Calculated properties

| compound | space group | functional | remark | formation energy [eV/atom] |
|---|---|---|---|---|
| CuBa2Te3 | P-6, hexagonal | PBE | - | -0.85 |
| SnCN2H5Br3 | Amm2, orthorhombic | PET-OMat-S (machine-learned potential) | doubtful: it relaxed to a cell whose proportions differ from the given one's by over 8% | -0.55 |
| Zn4Ca3As4 | Immm, orthorhombic | PBE | doubtful: it includes the strain energy of another functional's geometry | -0.59 |
| GeSi6C7 | R3m, rhombohedral | SevenNet-0 (machine-learned potential) | - | -0.18 |